Calculated properties

| Formula | Symmetry | System | Method | Remark | Result |
|---|---|---|---|---|---|
| interstitial H in amorphous In-Ga oxide (In:Ga = 1:1) | - | charge -1, with H bonded to In at 1.68 Å, and 2.53 Å from the nearest O | r2SCAN meta-GGA | a learned potential made the glass; this method's wavenumbers just missed their lab check | highest harmonic vibrational frequency of H 1925 cm⁻¹; Bader charge of the hydrogen atom -0.29 e |
| InGaZnO4 in the amorphous phase | - | O atom (bonded to 2 In and 1 Ga; 3.38 Å from the defect) at an O vacancy (charge 0; the missing O was bonded to 1 In and 3 Zn; nearest metals Zn at 1.7 Å, Zn at 1.9 Å, In at 2.0 Å, Zn at 2.5 Å and Ga at 3.5 Å) | LAK on r²SCAN geometries | such values missed their lab check; a learned potential made the glass; it may ionize in a larger cell; the sign means little, as η is near 1 | ¹⁷O quadrupolar coupling constant C_Q 3.25 MHz |
| Pt | Fm-3m | cleavage through a sheet of Cu on Pt sites in the (111) plane, 3.72 Cu per nm² or 1 per 4 primitive cells of the plane, neutral cell, cut between atomic planes 2.27 Å apart | r²SCAN+rVV10 on r²SCAN geometries | not checked against measurements | energy per unit cross-sectional area to cleave into two relaxed surfaces 4.44 J m⁻² |
| amorphous In-Ga-Zn-O (In:Ga:Zn = 5:1:6) | - | In atom (bonded to 5 O; to 4 O without the defect; 3.33 Å from the defect) at an O vacancy holding one H (charge -1; as H on metal; the missing O was bonded to 1 In, 1 Ga and 1 Zn; nearest metals Ga at 1.6 Å, In at 2.2 Å, Zn at 2.9 Å, In at 3.3 Å and In at 3.5 Å) | LAK on r²SCAN geometries | such values missed their lab check, which had only other elements; a learned potential made the glass; it may ionize in a larger cell; metals trap two of the electrons, and in HSE06 such forms are almost never as stable as charge +1 | QCC C_Q for In-115 -276 MHz |